With vdW-DF-C09, we obtain for Pt1 Sn2 Te6 (space group #164) an enthalpy of formation of -0.20 eV atom⁻¹.